DFT results

FeIr3 [Pm-3m], Sn substituting for Ir, 1 in 24
functional: DFT-r2SCAN
lattice constant a: 3.828 Å
mean distance from the doped site to its 12 nearest neighbours: 2.767 Å
change in volume per atom: 1.316 %

TiSn₄S₇Se₃ [P3m1]
functional: HSE06+D3(BJ)
calculated widest gap near the Fermi level: 0.991 eV
calculated gap between filled and empty levels: 0.991 eV

barium rhodium germanide BaRh₆Ge₄ [P-6m2], neutral missing germanium atom (10-fold site), supercell size: 33 atoms, reference: pure elements
functional: MACE-MPA-0 (machine-learned potential)
defect formation energy: 2.73 eV

AlB2-type ZrB₂, gallium on the boron site, 1 in every 16 substituted
functional: DFT-r2SCAN
substitution energy: 2.67 eV